DFT results

BaYAuTe3 (P21/m) | PBEsol | shear modulus (Hill average): 17.34 GPa | Young's modulus (Hill average): 45.02 GPa | Poisson's ratio (Hill average): 0.298 | longitudinal speed of sound in a polycrystal: 2.927 km/s | transverse speed of sound in a polycrystal: 1.569 km/s
rhombohedral HgIn$_4$As$_4$Se (R3m) | PET-OMat-S (machine-learned potential) | shear modulus (Hill average): 23.25 GPa | Young's modulus (Hill average): 59.86 GPa | elastic constant C11: 81.98 GPa | elastic constant C12: 30.11 GPa | elastic constant C13: 26.98 GPa | elastic constant C33: 90.80 GPa
cubic Sr$_6$SnPbNF (F-43m) | PBEsol | shear modulus (Hill average): 31.90 GPa | Young's modulus (Hill average): 75.42 GPa | elastic constant C11: 79.09 GPa | elastic constant C12: 19.78 GPa | elastic constant C44: 33.49 GPa | Poisson's ratio (Hill average): 0.182
tetragonal MoZnAl$_2$ intermetallic (I-4m2) | PBEsol | shear modulus (Hill average): 107.2 GPa | Young's modulus (Hill average): 259.9 GPa | elastic constant C11: 262.4 GPa | elastic constant C12: 133.8 GPa | elastic constant C13: 66.23 GPa | elastic constant C33: 296.6 GPa
tetragonal silver mercury tin selenide (Ag$_2$HgSnSe$_4$) (I-42m) | LDA | shear modulus (Hill average): 14.61 GPa | Young's modulus (Hill average): 40.51 GPa | elastic constant C11: 69.59 GPa | elastic constant C12: 53.54 GPa | elastic constant C13: 53.93 GPa | elastic constant C33: 71.22 GPa
trigonal Mg$_3$Sn$_3$S$_4$Se$_2$ (P3m1) | PET-OMat-S (machine-learned potential) | shear modulus (Hill average): 31.66 GPa | Young's modulus (Hill average): 80.49 GPa | elastic constant C11: 89.22 GPa | elastic constant C12: 35.88 GPa | elastic constant C13: 43.02 GPa | elastic constant C33: 109.6 GPa
Ti10AlGa (C2/m) | PET-OMat-S (machine-learned potential) | shear modulus (Hill average): 37.27 GPa | Young's modulus (Hill average): 99.94 GPa | highest zone-centre vibration of the computed cell: 288.8 cm⁻¹ | energy of mixing from Ti5Al and Ti5Ga in the Cmmm structure: 0.564 meV/atom | Poisson's ratio (Hill average): 0.341 | longitudinal speed of sound in a polycrystal: 5.714 km/s
orthorhombic ordered Zn$_{0.5}$Hg$_{0.5}$S$_{0.25}$Se$_{0.25}$Te$_{0.5}$ (Cmm2) | PET-OMAD-S (machine-learned potential) | shear modulus (Hill average): 16.51 GPa | Young's modulus (Hill average): 44.70 GPa | Poisson's ratio (Hill average): 0.354 | longitudinal speed of sound in a polycrystal: 3.268 km/s | transverse speed of sound in a polycrystal: 1.554 km/s | elastic Debye temperature: 172.9 K
LaCo2BGe (I4mm) | MACE-MPA-0 (machine-learned potential) | shear modulus (Hill average): 49.52 GPa | Young's modulus (Hill average): 127.5 GPa | elastic constant C11: 180.7 GPa | elastic constant C12: 44.48 GPa | elastic constant C13: 79.43 GPa | elastic constant C33: 130.4 GPa
Ba4N2HI (R-3m) | PET-MAD-S 1.6 (machine-learned potential) | shear modulus (Hill average): 21.25 GPa | Young's modulus (Hill average): 53.48 GPa | elastic constant C11: 65.91 GPa | elastic constant C12: 25.07 GPa | elastic constant C13: 20.63 GPa | elastic constant C33: 67.38 GPa
monoclinic Rb$_2$OsO$_2$F$_4$ (C2/m) | SevenNet-l3i5 (machine-learned potential) | shear modulus (Hill average): 9.29 GPa | Young's modulus (Hill average): 24.26 GPa | Poisson's ratio (Hill average): 0.306 | longitudinal speed of sound in a polycrystal: 2.580 km/s | transverse speed of sound in a polycrystal: 1.364 km/s | elastic Debye temperature: 175.4 K
tetragonal barium silver germanide (BaAg$_3$Ge) (I4mm) | PET-OMAD-S (machine-learned potential) | shear modulus (Hill average): 16.70 GPa | Young's modulus (Hill average): 45.88 GPa | elastic constant C11: 104.6 GPa | elastic constant C12: 23.40 GPa | elastic constant C13: 52.30 GPa | elastic constant C33: 79.12 GPa
YAsO3 (R3m) | MACE-MPA-0 (machine-learned potential) | shear modulus (Hill average): 21.68 GPa | Young's modulus (Hill average): 59.03 GPa | elastic constant C11: 132.1 GPa | elastic constant C12: 81.75 GPa | elastic constant C13: 47.60 GPa | elastic constant C33: 72.71 GPa
rhombohedral hafnium zinc nitride (Hf$_2$ZnN) (R-3m) | PET-MAD-S 1.6 (machine-learned potential) | shear modulus (Hill average): 94.76 GPa | Young's modulus (Hill average): 229.6 GPa | elastic constant C11: 287.7 GPa | elastic constant C12: 55.39 GPa | elastic constant C13: 73.67 GPa | elastic constant C33: 217.4 GPa
cubic ordered Mg$_{0.5}$Cd$_{0.5}$Al$_2$O$_4$ (F-43m) | MACE-MPA-0 (machine-learned potential) | shear modulus (Hill average): 74.37 GPa | Young's modulus (Hill average): 195.4 GPa | highest zone-centre vibration of the computed cell: 790.8 cm⁻¹ | energy of mixing from CdAl2O4 and MgAl2O4 in the Fd-3m structure: 19.06 meV/atom | Poisson's ratio (Hill average): 0.314 | longitudinal speed of sound in a polycrystal: 7.991 km/s
cubic LaYIrPd intermetallic (F-43m) | PET-OMat-S (machine-learned potential) | shear modulus (Hill average): 24.28 GPa | Young's modulus (Hill average): 67.05 GPa | elastic constant C11: 133.0 GPa | elastic constant C12: 73.80 GPa | elastic constant C44: 21.27 GPa | Poisson's ratio (Hill average): 0.381
hexagonal sodium zinc antimonide (NaZnSb) (P-6m2) | PET-MAD-S 1.6 (machine-learned potential) | shear modulus (Hill average): 15.11 GPa | Young's modulus (Hill average): 39.21 GPa | elastic constant C11: 102.5 GPa | elastic constant C12: 35.83 GPa | elastic constant C13: 3.65 GPa | elastic constant C33: 40.96 GPa
Ca4Se2BrCl3 (Cm) | PET-OMAD-S+D3(BJ) (machine-learned potential) | shear modulus (Hill average): 16.82 GPa | Young's modulus (Hill average): 42.42 GPa | Poisson's ratio (Hill average): 0.261 | longitudinal speed of sound in a polycrystal: 3.979 km/s | transverse speed of sound in a polycrystal: 2.263 km/s | elastic Debye temperature: 254.4 K
orthorhombic BaPtInSn$_2$ intermetallic (Imm2) | PET-OMAD-S (machine-learned potential) | shear modulus (Hill average): 23.08 GPa | Young's modulus (Hill average): 61.77 GPa | Poisson's ratio (Hill average): 0.338 | longitudinal speed of sound in a polycrystal: 3.310 km/s | transverse speed of sound in a polycrystal: 1.636 km/s | elastic Debye temperature: 183.7 K
Pb3SnSeTe3 (P4/mmm) | optB88-vdW | shear modulus (Hill average): 25.12 GPa | Young's modulus (Hill average): 62.26 GPa | elastic constant C11: 72.71 GPa | elastic constant C12: 41.58 GPa | elastic constant C13: 6.33 GPa | elastic constant C33: 104.5 GPa
tetragonal ordered Sc$_{0.5}$Ga$_{0.25}$Al$_{0.25}$N (P4mm) | PBEsol | shear modulus (Hill average): 155.5 GPa | Young's modulus (Hill average): 376.8 GPa | elastic constant C11: 425.0 GPa | elastic constant C12: 58.57 GPa | elastic constant C13: 149.4 GPa
monoclinic SnHg$_6$S$_3$Te$_4$ (Cm) | PET-MAD-S 1.6 (machine-learned potential) | shear modulus (Hill average): 8.87 GPa | Young's modulus (Hill average): 22.82 GPa | Poisson's ratio (Hill average): 0.286 | longitudinal speed of sound in a polycrystal: 2.002 km/s | transverse speed of sound in a polycrystal: 1.095 km/s | elastic Debye temperature: 115.8 K
HfTi3Cu2 (P4mm) | PET-OMat-S (machine-learned potential) | shear modulus (Hill average): 52.08 GPa | Young's modulus (Hill average): 136.1 GPa | elastic constant C11: 183.5 GPa | elastic constant C12: 64.93 GPa | elastic constant C13: 101.2 GPa | elastic constant C33: 153.1 GPa
LaNi4Ga (Cmmm) | PET-OMat-S (machine-learned potential) | shear modulus (Hill average): 53.66 GPa | Young's modulus (Hill average): 141.1 GPa | Poisson's ratio (Hill average): 0.314 | longitudinal speed of sound in a polycrystal: 4.896 km/s | transverse speed of sound in a polycrystal: 2.548 km/s | elastic Debye temperature: 345.4 K